DFT results

| crystal | symmetry | theory | formation energy [eV per atom] |
|---|---|---|---|
| cubic GaNi2Ru | Fm-3m | vdW-DF | 0.04 |